Computed values

With LAK on r2SCAN geometries, we obtain for an O atom (bonded to 2 In and 2 Zn at 1.92 to 2.17 Å) in InGaZnO$_{4}$ with an amorphous structure (sample 4, generated by quenching, no defect introduced) (remark: such values missed their lab check; a learned potential made the glass) an oxygen-17 quadrupolar coupling C_Q of 0.89 MHz.